DFT results

1. ZrHf2 (I4/mmm, No. 139): DFT (r2SCAN) volume 23 Å³/atom
2. Fe2Co4GaSi (R-3m): DFT (r2SCAN) site moments (Fe) 3.00 μB, site moments (Ga) -0.05 μB
3. Ga2SiTe (I-42d, No. 122): r²SCAN+rVV10 shifted to the HSE06 gap refractive index at long wavelengths 3.38, electronic permittivity 11.4, refractive index at 589 nm 4.21, birefringence at long wavelengths 0.034, birefringence at 589 nm 0.019, onset of direct absorption at 1 per μm 1.90 eV
4. C17H11IN6 (Cc, No. 9): r²SCAN+rVV10 electrons per atom (filled shells, C 2p) 2.6, band centre from the valence band top (filled shells, C 2p) -5.93 eV, electrons per atom (filled shells, H 1s) 0.7, band centre from the valence band top (filled shells, H 1s) -6.40 eV, electrons per atom (filled shells, N 2p) 3.3, band centre from the valence band top (filled shells, N 2p) -4.69 eV